Calculated properties

At the DFT-PBEsol level, hexagonal HfMoN2 (P-6m2) (at 9 GPa) shows an electronic density of states near the Fermi level (within about 0.2 eV) of 0.275 states/eV per atom and a mean Fermi velocity ⟨vF⟩ of 2.642 10⁵ m/s. According to DFT (LDA), orthorhombic ordered SnS0.2Se0.8 (Immm) (on the lattice of Ge5SSe4) has an electronic density of states near the Fermi level (within about 0.2 eV) of 0.076 states/eV per atom. According to DFT-PBE, Ta2TiC2Si (I4mm) has an electronic density of states near the Fermi level (within about 0.2 eV) of 0.269 states/eV per atom. According to DFT (LDA), tetragonal MoVN2 (P4/mmm) (at 2.5 GPa) has an electronic density of states near the Fermi level (within about 0.2 eV) of 0.730 states/eV per atom.